Simulation summary

Within RPBE//rev-vdW-DF2, the reaction Ti(CH3)2Cp2* + H* → Ti(CH3)Cp2* + CH4* on Si-terminated C54-TiSi2(111) (remark: this method puts whole depositions too far uphill) is found to have an energy change of the surface reaction, each species adsorbed on its own of -1.00 eV.

the reaction of MoF6 with HI to form MoF5I and HF in the gas phase was studied in ωB97X-D3(BJ), where its reaction entropy ΔSr (298 K, 1 bar) equals 12.8 J/(mol K) and its ΔZPE of reaction equals 4.7 kJ mol⁻¹.

Dy-doped polar orthorhombic ZrO2 (Pca2₁) with Dy on 18.8% of cation sites and charge-compensating vacancies on 4.69% of O sites (fully relaxed, single Zr26Dy6O61 SQS) was studied in r2SCAN (remark: not checked against measurements; the polar phase is strongly distorted; a more distorted form of the stress-free polar phase is lower), where its ε∞ (mean) equals 4.80.

Within r2SCAN, InGaZnO4 (space group R3m) with 6.25% Al substitution on the Zn sublattice (7.7×10²⁰ cm⁻³) (Ga and Zn ordered into separate layers, periodic impurities in the neutral charge state, lattice vectors from r2SCAN before doping, SOC off) (remark: not checked against measurements) is found to have a free electrons per dopant of 1.

A substitutional gallium atom (GaSi) in diamond cubic Si was studied in r²SCAN with HSE06 band edges (remark: this method missed its lab check), where its highest thermodynamically stable charge state equals 0.00 e and its lowest thermodynamically stable charge state equals -1 e.

The reaction O-H* + WF6 → O-WF5* + HF (first ligand exchange) on Ge(100)-2×1 covered by OH and H (one each per dimer), same-side OH arrangement along the dimer row (1.28 nm² slab cell) was studied in HSE06-D3(BJ)//r²SCAN+rVV10 (remark: not checked against measurements), where its precursor-state adsorption energy before reaction (negative = bound) equals -0.81 eV, its reaction energy ΔE, separated reactants → separated products equals -0.85 eV, its E(adsorbed products) − E(separated reactants), before desorption equals -1.40 eV and its desorption energy of the volatile product equals 0.55 eV.

Within PBEsol at r²SCAN's lattice, Al on Si's site next to C on Si's site in beta-Si3N4 (space group P63/m) (charge -1, Cs symmetry, local vibrational mode: the 2nd highest of 2, in a phonon gap) (remark: its lab check passed, but had no case like this) is found to have a harmonic wavenumber ν̃ of 772 cm-1.

One CH4 molecule in Si44N62H26 model of a-SiN:H with 20% hydrogen content (at one cell's bottleneck, in a ring of 6 Si and 6 N atoms, centred 1.58 Å from the nearest atom of the undisturbed glass, closest contact H to H 1.75 Å, at the transition state) was studied in r²SCAN+rVV10 (remark: the glass is a bond-switching model), where its harmonic vibrational frequency of the guest's 7th highest mode with the glass atoms frozen equals 1360 cm-1, its harmonic vibrational frequency of the guest's 8th highest mode with the glass atoms frozen equals 1290 cm-1, its harmonic vibrational frequency of the guest's 9th highest mode with the glass atoms frozen equals 1160 cm-1, its harmonic vibrational frequency of the guest's 10th highest mode with the glass atoms frozen equals 800 cm-1, its harmonic vibrational frequency of the guest's 11th highest mode with the glass atoms frozen equals 710 cm-1 and its harmonic vibrational frequency of the guest's 12th highest mode with the glass atoms frozen equals 560 cm-1.